Calculated properties

Formula & System & Theory & Remark & Arrhenius parameter Ea of molecular desorption at 250 °C [eV] & log10 of the molecular desorption rate constant in s⁻¹ at 150 °C & log10 of the molecular desorption rate constant in s⁻¹ at 250 °C & log10 of the molecular desorption rate constant in s⁻¹ at 350 °C \\
\hline
non-crystalline HfO2 with 6.7 surface OH groups per square nanometer & tetrakis(dimethylamido)hafnium adsorbed on a full inhibitor layer of 1-hexyne (bound by BuCCH + OH* → C6H9* + H2O; 5.0 per nm²), surface cell area 1.19 nm² & transition-state theory on optB88-vdW//r2SCAN+rVV10 & not checked against measurements; one patch of a glass that a learned potential made; with estimated vibrations & 0.95 & 7.7 & 9.9 & 11.4 \\